DFT results

When the (210) surface of AuMg₂ (space group Pnma) is calculated with r2SCAN meta-GGA, the surface energy per unit area is 0.9 J m-2.
We ran r2SCAN+U on Li3Ni2SbO6 (space group C2/m) and found that its rigidity modulus is 71 GPa and its tensile modulus is 179 GPa.
We ran r2SCAN meta-GGA on Ga10Si2O19 (space group Pm) and found that its bulk modulus K is 98 GPa.
When Mn₃Nb₆O₁₁ (space group P3̄m1) is calculated with HSE06 hybrid DFT, the calculated minimum direct band gap is 1.63 eV and the calculated Eg (with SOC) is 1.22 eV.
We ran HSE06 hybrid DFT on CdO₆Pb₂Te (space group C2/c) and found that its calculated minimum direct band gap is 3.82 eV, its calculated Eg (with SOC) is 3.25 eV, its crystallographic density Dx is 8.80 g/cc and its formation energy ΔEcp relative to the most competing phases is 20 meV/atom. Measurements on CdO6Pb2Te (monoclinic) find a density of 8.932 g/cm³ (calculated from X-ray cell).
We ran r2SCAN meta-GGA on CuHgF4 (space group I4/mcm) and found that its heat of formation is -1.7 eV atom⁻¹.
When InO₆Y₃ (space group Ia3̄) is calculated with r2SCAN meta-GGA, the electronic dielectric permittivity εel (r2SCAN meta-GGA) is 3.87.
When hR24-tungsten triboride (space group R3̄m) is calculated with r2SCAN meta-GGA, the crystallographic density Dx is 9.83 g/cc, the formation energy ΔEcp relative to the most competing phases is -24 meV/atom, the cohesive energy is 6.93 eV atom⁻¹ and the electronic DOS g(EF) is 0.09 per eV per atom.